Computed values

[HSEsol] Be₈Si₈Sb₁₅P (C2): net magnetic moment = 0.00 μB per atom